DFT results

crystal & symmetry & functional & remark & result \\
\hline
LiBiSe$_2$ & R$\bar{3}$m & r²SCAN+rVV10 & - & decomposition energy for Se(s) loss 0.79 eV per Se atom; first-step mass loss due to Se release 31.7 % \\
ordered Ba$_{0.25}$Ca$_{0.75}$Se & P$\bar{6}$m2 & DFT-r2SCAN & the crystal is unstable & decomposition energy for Se(s) loss 4.45 eV per Se atom \\
KScSe$_2$ & R$\bar{3}$m & r²SCAN+rVV10 & - & decomposition energy for Se(s) loss 3.75 eV per Se atom; first-step mass loss due to Se release 43.5 % \\
LuAgSe$_2$ & P2$_1$2$_1$2$_1$ & DFT-r2SCAN & the crystal is unstable & decomposition energy for Se(s) loss 0.35 eV per Se atom \\